DFT results

Q: What does DFT-r2SCAN give for SrCdSbH (P3m1)?
A: The atomic volume is 24 Å3/atom.